Computed values

Calculations on tetragonal BiF₂Sr₂ (space group I4/mmm) with r2SCAN+SOC yield a mean atomic volume of 24 Å^3/atom.
With HSE06, we obtain for monoclinic Au₂HgY₂Zn₂ (space group C2/m) a DOS near EF (about ±0.4 eV) of 0.405 states/eV per atom and a mixing energy relative to Y₂Au₂Zn₃ and Y₂Au₂Hg₃ in the C2/m structure of -16.68 meV/atom.